[r2SCAN meta-GGA] orthorhombic MoW₂Co (Ama2, No. 40): average distance between W and its 14 nearest neighbours = 2.843 Å